DFT-HSE06 predicts that a (100) slab of KLiS [P4/nmm] (12.8 Å film) has a computed E_g (direct) of 3.409 eV.
PBEsol+DMFT gives a (0001) slab of MnCo₃ [R3̄m] (3.9 Å film) a largest local d moment surviving at long times in the paramagnet of 3.679 μB and a highest instantaneous on-site magnetic moment of the d electrons of 3.806 μB.
DFT-PBEsol predicts that the (101) surface of Fe8Si [I4/mmm] (12.5 Å film) has a computed electronic band gap of 0.00 eV.
DFT-PBEsol gives a Ti substitutional on Hf (TiHf) in HfCoGe₂ [P4/nmm] (1 in 8) a density of states within about 0.4 eV of the Fermi energy of 0.554 states/eV per atom.
DFT-PBEsol predicts that a film with its surfaces parallel to the (101) planes of NiCuIn₄ (about 7 Å thick ({111} on the underlying cubic axes)) has an a-axis lattice constant of 4.364 Å, a b lattice parameter of 7.589 Å, an average nearest-neighbor distance ⟨d_NN⟩ of 2.647 Å and a separation of the outermost nuclei along the surface normal of 5.444 Å.
DFT-HSE06 predicts that a neutral Au antisite on the In site (AuIn) (10-fold site) in AuAg₄In₇ [Amm2] (24-atom cell) has a density of states within about 0.4 eV of the Fermi energy of 0.323 states/eV per atom.
DFT-r2SCAN gives a (001) slab of GeSi₄ [I4₁/amd] (13.7 Å film, hydrogen-capped) an ionisation energy of 4.97 eV.
vdW-DF2 predicts that Zr₅Cu₂In [I4/mmm] has a density of states within about 0.4 eV of the Fermi energy of 0.935 states/eV per atom.
DFT-PBEsol predicts that NiPtBi₂ [P3̄m1] has an atomic volume of 20.7 A^3/atom.
AM05 predicts that Zn substituting for Ge in CoNi5Ge2 [Pbam] (1 in 8) has a density of states within about 0.4 eV of the Fermi energy of 0.959 states/eV per atom, a near-E_F spin polarization of -34.23 %, a net spin magnetization integrated over the cell of 6.642 μB and a largest on-site spin moment of 0.987 μB.
DFT-HSE06 gives Sc4InAl2N7 [Cm] a computed largest energy gap near the Fermi level of 2.063 eV and a computed gap between the highest occupied and lowest unoccupied levels of 2.063 eV.
DFT (LDA) gives an Al substitutional on Zn (AlZn) (site 2 of 3) in CaMg₂Zn₉ [C2/m] (1 in 27) a density of states within about 0.4 eV of the Fermi energy of 0.280 states/eV per atom.
DFT-r2SCAN gives a W substitutional on Cd (WCd) in chalcopyrite cadmium tin diarsenide [I4̄2d] (1 in 8) an energy of substitution of 2.93 eV.
MACE-MPA-0 (machine-learned potential) predicts that linzhiite (iron disilicide) has a formation energy from the elements of -0.39 eV/atom. Experimentally, it has a formation enthalpy of -77.8 kJ/mol, or -0.269 eV/atom (tetragonal).
DFT (LDA) gives PtAg₃Cu₄ [Pmm2] a density of states within about 0.4 eV of the Fermi energy of 0.276 states/eV per atom.
BEEF-vdW predicts that a (101) slab of Ca₅Ag₄Zn [P4/mmm] (10.7 Å film) (remark: doubtful: it includes the strain energy of another functional's geometry) has a γ_surf of 0.77 J/m².